When TiAlC2 (space group P4/mmm) is calculated with DFT-PBEsol (remark: without LO-TO splitting), the top zone-centre optical mode is 600 cm⁻¹.